VWC (space group Pmn21) (uniaxially strained by +0.8% along [100]) was studied in DFT-PBE, where its distance from V to its farthest first-shell neighbor equals 2.054 angstrom and its ⟨ε⊥⟩ equals -0.218 %.